DFT results

LAK on r2SCAN geometries gives an O atom (neighbours Ga at 1.81 Å (which has 4 O), Zn at 2.11 Å (4 O), In at 2.24 Å (4 O), In at 2.49 Å (5 O); 2.14 Å from the defect) at an O vacancy (charge +2; the missing O was bonded to 2 In and 1 Ga; nearest metals In at 2.2 Å, Ga at 2.3 Å, In at 2.4 Å, In at 3.3 Å and Ga at 3.6 Å) in underdense amorphous InGaZnO$_{4}$ of density 5.53 g/cm³ (remark: such values missed their lab check; a learned potential made the glass) a nuclear quadrupole coupling constant C_Q of ¹⁷O of 3.32 MHz and a quadrupolar asymmetry of 0.41.